Q: What does r2SCAN with HSE06 band edges give for a Li_Ca center in collinsite (Ca2Mg(PO4)2·2H2O) (remark: further charges may be stable)?
A: The zero phonon line (electron capture at charge 0) is 5.65 eV, the relaxation energy (electron capture at charge 0) is 1.52 eV, the mean phonon energy (electron capture at charge 0) is 107 meV, the lower bound on the Huang Rhys factor (electron capture at charge 0) is 14.2, the classical barrier to nonradiative capture (electron capture at charge 0) is 2.80 eV and the emission peak if radiative (electron capture at charge 0) is 4.13 eV.